Computed values

* Sc3SnO2 (space group P63/mmc): r2SCAN compression modulus 129 GPa
* MgSc2O4 (space group Cmce): vdW-DF2 V/N 12.5 Å^3/atom
* Li3SbO4 (space group I4/mmm): r2SCAN unit-cell parameter a 4.120 Å, lattice parameter c 8.545 Å, crystal density 4.729 g/cm^3, mean nearest-neighbour distance 2.004 Å
* Ti4S4Se3Te (space group P3m1): mBEEF average DOS within approximately ±0.4 eV of the Fermi level 0.341 states/eV per atom
* Zr2VS4Se2 (space group P3m1), pressure: 4 GPa: PBEsol+DMFT largest long-lived d-shell local moment in the paramagnetic state 0.637 μ_B, largest instantaneous d-electron local moment 1.895 μ_B, mass enhancement factor 1.555
* UMo6S8 (space group R-3), +2% biaxial strain in the (10-10) plane: PBEsol+D3(BJ)-ATM average DOS within approximately ±0.4 eV of the Fermi level 0.550 states/eV per atom, DOS spin polarization near EF 71.92 %
* C16H11BrO (space group P2_1/c), pressure: 1 GPa: rVV10 (remark: doubtful) electron effective mass 6.78 m0
* W3Pt (space group Pm-3n): rSCAN average DOS within approximately ±0.2 eV of the Fermi level 0.880 states/eV per atom
* KNa2AsO4 (space group I-42m): PBEsol compression modulus 44 GPa
* VTiTaGe3 (space group Imm2), pressure: 10 GPa: optB88-vdW average DOS within approximately ±0.2 eV of the Fermi level 0.787 states/eV per atom
* Ta8Ru3Mg (space group P4/mmm): LDA average DOS within approximately ±0.4 eV of the Fermi level 0.854 states/eV per atom
* NaTaF6 (space group P4_2/mcm): PET-MAD-S 1.6 (machine-learned potential) V/N 13.7 Å^3/atom